Computed values

Formula  Space group  System  Theory  Remark  Result
SrCu4P2  R-3m  -  r2SCAN+D3(BJ)  -  E_f -0.47 eV per atom
MoNi3  Pmmm  -  HSE06  doubtful: it includes the strain energy of another functional's geometry  total energy with respect to the I4/mmm structure 58.99 meV per atom
LiCd2InTe2Se2  Fmm2  -  HSE06  -  theoretical density 5.121 g cm⁻³; average nearest-neighbor distance ⟨d_NN⟩ 2.660 angstrom; lattice parameter a 8.866 angstrom; unit-cell parameter b 8.962 angstrom; length of lattice vector c 12.40 angstrom; mean separation ⟨d⟩ between tellurium and its 4 closest neighbors 2.792 angstrom
InGa2P2As  I-4m2  under biaxial strain of +2.4% in the (001) plane  r²SCAN  -  out-of-plane strain ε_⊥ for the (001) orientation -2.264 %
Y2PtAu  Amm2  lattice fixed to that of Y2PtCu  r2SCAN+SOC  -  electronic DOS in a window of about ±0.2 eV centered on the Fermi energy 0.534 states/eV per atom; ⟨v_F⟩ 4.583 10⁵ m/s
Na2SrMgBi2  P-4m2  -  AM05  -  lowest zone-centre optic mode frequency (negative when imaginary) 36.52 cm-1
CaPdCuZn  R3m  -  r2SCAN+SOC  -  computed bandgap 0.00 eV
MgZnSSe  P-4m2  -  r²SCAN  -  E_f -1.22 eV per atom
Ca2AuGa3  Cm  uniaxial ε_[001] = -2.4%, ε_⊥ = 0  r²SCAN  -  electronic DOS in a window of about ±0.2 eV centered on the Fermi energy 0.348 states/eV per atom; E_strain 3.702 meV per atom; axial stress under uniaxial loading (tensile positive) -2.545 GPa
WSi3C4  Amm2  -  TM  -  computed bandgap 0.00 eV
La4S2TeSeH4  C2/m  -  GGA-PBEsol  -  compression modulus 79 GPa
WPt8  I4/mmm  -  rev-vdW-DF2  -  volume 15.4 Å3/atom
CsAg2Cl3  Immm  -  LDA  -  volume 25.5 Å3/atom
Ti3TaZn2  P-3m1  -  PET-MAD-S 1.6 (machine-learned potential)  -  shear modulus (VRH average) 46.00 GPa; Young's modulus (Voigt–Reuss–Hill average) 122.2 GPa; elastic stiffness c11 185.4 GPa; elastic stiffness c12 95.86 GPa; elastic stiffness c13 79.56 GPa; elastic stiffness c33 185.2 GPa
gamma-indium(II) selenide  -  under uniaxial strain of -0.8% in the [11-20] direction  r2SCAN+D3(BJ)  -  volume 29.5 Å3/atom
Na2ThAu2Te4  C2/m  -  GGA-PBEsol  -  compression modulus 21 GPa
SrGe2Br6  C2/m  -  r2SCAN+rVV10  -  mean separation ⟨d⟩ between bromine and its 3 closest neighbors 2.893 angstrom
Mg3Zn3S2Te4  Cm  -  PET-MAD-S 1.6 (machine-learned potential)  -  shear modulus (VRH average) 20.10 GPa; Young's modulus (Voigt–Reuss–Hill average) 52.68 GPa; Poisson's ratio (Hill) 0.311; polycrystalline P-wave velocity 4.142 km s⁻¹; polycrystalline transverse sound velocity 2.171 km s⁻¹; Debye temperature from elastic constants 239.9 K
Zn2Cd3SSe4  Imm2  -  vdW-DF2  -  volume 28.9 Å3/atom
Ga3AlN3Sb  Cm  under biaxial strain of +1.2% in the (001) plane  PET-OMat-S (machine-learned potential)  -  volume 15.2 Å3/atom
Mo2Ru  Cmme  lattice fixed to that of Mo2Ag  r²SCAN  -  average nearest-neighbor distance ⟨d_NN⟩ 2.714 angstrom; average distance from the Ru site to its 14 nearest neighbors 2.918 angstrom
Ba2OPo  P4/nmm  -  PET-MAD-S 1.6 (machine-learned potential)  -  volume 32.8 Å3/atom
AlB3N4  P-43m  P = 8 GPa  LDA  -  computed smallest direct gap 3.505 eV
Hf3GeO8  P-43m  -  PET-OMAD-S (machine-learned potential)  -  polycrystalline P-wave velocity 6.142 km s⁻¹; polycrystalline transverse sound velocity 3.122 km s⁻¹; Debye temperature from elastic constants 475.8 K